With GGA-PBEsol, we obtain for kesterite-type Ag2ZnGeS4 a lattice constant a of 5.642 Å, a c lattice constant of 10.51 Å, a theoretical density of 4.784 g/cm3 and a mean NN distance of 2.321 Å. Measurements on Ag2ZnGeS4 (tetragonal) find a density of 4.6799 g/cm³ (calculated from X-ray lattice parameters).

Calculations on the calcium manganese oxide CaMnO3 (space group I4/mcm, no. 140) with GGA-PBE yield a maximum site-projected spin moment of 2.541 μB. Experiment gives CaMnO3 (perovskite, Pnma) an ordered moment of 2.7 μB (for Mn, 97% of Mn as Mn4+).